DFT results

| compound | space group | system | theory | remark | result |
|---|---|---|---|---|---|
| PdGa₂F₆ | Fm-3m | - | GGA-PBEsol | without LO-TO splitting | maximum zone-center phonon frequency (no LO-TO splitting) 593 cm⁻¹ |
| Cd₃Hg₃Se₅Te | P3m1 | biaxially strained by -0.5% in the (10-10) plane | HSE06 hybrid DFT | - | calculated band gap 0.00 eV |
| YNiZn₄ | R3m | - | HSE06 hybrid DFT | - | heat of formation -0.26 eV atom⁻¹ |
| C4F12P2 | P-1 | at 1 GPa | rVV10 | - | calculated direct band gap 3.998 eV |